Simulation summary

Compound	Space group	Method	Mean nearest-neighbour (NN) distance of silver for a coordination number of 2 [Å]
Ag5Au3O8	P-1	r²SCAN	2.039
Ba4ZnAg2Al	Pmm2	r²SCAN	2.655